First-principles data

Q: What does r2SCAN+rVV10 give for C14H16CuN4O5 (P-1)?
A: The atomic volume is 10 Å³/atom.

Q: What does r2SCAN meta-GGA give for La₅MgS₈ (I4̄, #82)?
A: The DOS at EF is 0.39 per eV per atom.